First-principles data

## EuP₂Zn₂ in P-3m1
r²SCAN+U, with Eu²⁺ and U = 5 eV results
r2SCAN+U energy of the lowest unoccupied 4f state: 8.8 eV
r2SCAN+U energy of the highest occupied 4f state: -1.3 eV

## Eu2VO4 in I4/mmm
r²SCAN+U, with Eu²⁺ and U = 5 eV results
r2SCAN+U energy of the lowest unoccupied 4f state: 10.0 eV
r2SCAN+U energy of the highest occupied 4f state: -0.4 eV

## LiEuHfF7 in Cmcm
r²SCAN+U, with Eu²⁺ and U = 5 eV results
r2SCAN+U energy of the lowest unoccupied 4f state: 13.9 eV
r2SCAN+U energy of the highest occupied 4f state: 2.9 eV

## BEuInS₄ in P-42c
r²SCAN+U, with Eu²⁺ and U = 5 eV results
r2SCAN+U energy of the lowest unoccupied 4f state: 10.3 eV
r2SCAN+U energy of the highest occupied 4f state: 0.0 eV

## LiEuAlO3 in Cc
r²SCAN+U, with Eu²⁺ and U = 5 eV results
r2SCAN+U energy of the lowest unoccupied 4f state: 12.4 eV
r2SCAN+U energy of the highest occupied 4f state: 2.1 eV

## EuZnH4 in I41/a
r²SCAN+U, with Eu²⁺ and U = 5 eV results
r2SCAN+U energy of the lowest unoccupied 4f state: 10.8 eV
r2SCAN+U energy of the highest occupied 4f state: 0.4 eV

## Eu₂K₂OTe₂ in I4/mmm
r²SCAN+U, with Eu²⁺ and U = 5 eV results
r2SCAN+U energy of the lowest unoccupied 4f state: 10.8 eV
r2SCAN+U energy of the highest occupied 4f state: 0.7 eV

## EuYIF4 in P4/nmm
r²SCAN+U, with Eu²⁺ and U = 5 eV results
r2SCAN+U energy of the lowest unoccupied 4f state: 11.3 eV
r2SCAN+U energy of the highest occupied 4f state: 0.7 eV

## AsEuIO₂ in Cmcm
r²SCAN+U, with Eu²⁺ and U = 5 eV results
r2SCAN+U energy of the lowest unoccupied 4f state: 11.1 eV
r2SCAN+U energy of the highest occupied 4f state: 0.6 eV

## BrClEu₂F₂ in P4/nmm
r²SCAN+U, with Eu²⁺ and U = 5 eV results
r2SCAN+U energy of the lowest unoccupied 4f state: 12.5 eV
r2SCAN+U energy of the highest occupied 4f state: 1.9 eV

## EuGa₂O₄ in C222₁
r²SCAN+U, with Eu²⁺ and U = 5 eV results
r2SCAN+U energy of the lowest unoccupied 4f state: 13.0 eV
r2SCAN+U energy of the highest occupied 4f state: 2.4 eV

## Eu(PF6)Cl in P63/mmc
r²SCAN+U, with Eu²⁺ and U = 5 eV results
r2SCAN+U energy of the lowest unoccupied 4f state: 12.8 eV
r2SCAN+U energy of the highest occupied 4f state: 1.9 eV

## EuO₄S in P-3m1
r²SCAN+U, with Eu²⁺ and U = 5 eV results
r2SCAN+U energy of the lowest unoccupied 4f state: 13.0 eV
r2SCAN+U energy of the highest occupied 4f state: 2.1 eV

## EuGa₂H₈ in I4/m
r²SCAN+U, with Eu²⁺ and U = 5 eV results
r2SCAN+U energy of the lowest unoccupied 4f state: 11.2 eV
r2SCAN+U energy of the highest occupied 4f state: 0.9 eV

## EuLi₂Se₂ in P-3m1
r²SCAN+U, with Eu²⁺ and U = 5 eV results
r2SCAN+U energy of the lowest unoccupied 4f state: 10.7 eV
r2SCAN+U energy of the highest occupied 4f state: 0.4 eV

## Eu2HCl4 in R-3m
r²SCAN+U, with Eu²⁺ and U = 5 eV results
r2SCAN+U energy of the lowest unoccupied 4f state: 11.9 eV
r2SCAN+U energy of the highest occupied 4f state: 1.6 eV

## EuO₅SiZr in C2/c
r²SCAN+U, with Eu²⁺ and U = 5 eV results
r2SCAN+U energy of the lowest unoccupied 4f state: 13.3 eV
r2SCAN+U energy of the highest occupied 4f state: 2.6 eV

## Cl₂Eu in P-62m
r²SCAN+U, with Eu²⁺ and U = 5 eV results
r2SCAN+U energy of the lowest unoccupied 4f state: 12.1 eV
r2SCAN+U energy of the highest occupied 4f state: 1.9 eV

## EuHgSnS4 in Ama2
r²SCAN+U, with Eu²⁺ and U = 5 eV results
r2SCAN+U energy of the lowest unoccupied 4f state: 10.6 eV
r2SCAN+U energy of the highest occupied 4f state: 0.3 eV

## AgEuLuS₃ in C2/m
r²SCAN+U, with Eu²⁺ and U = 5 eV results
r2SCAN+U energy of the lowest unoccupied 4f state: 9.7 eV
r2SCAN+U energy of the highest occupied 4f state: -0.6 eV

## EuSi(PO4)2 in P-3
r²SCAN+U, with Eu²⁺ and U = 5 eV results
r2SCAN+U energy of the lowest unoccupied 4f state: 13.1 eV
r2SCAN+U energy of the highest occupied 4f state: 2.2 eV

## As₂EuIn₂ in P6₃/mmc
r²SCAN+U, with Eu²⁺ and U = 5 eV results
r2SCAN+U energy of the lowest unoccupied 4f state: 8.4 eV
r2SCAN+U energy of the highest occupied 4f state: -1.9 eV

## LiEuBeF5 in P3
r²SCAN+U, with Eu²⁺ and U = 5 eV results
r2SCAN+U energy of the lowest unoccupied 4f state: 14.4 eV
r2SCAN+U energy of the highest occupied 4f state: 3.5 eV

## AlEuFO₂ in P4/mmm
r²SCAN+U, with Eu²⁺ and U = 5 eV results
r2SCAN+U energy of the lowest unoccupied 4f state: 11.5 eV
r2SCAN+U energy of the highest occupied 4f state: 1.2 eV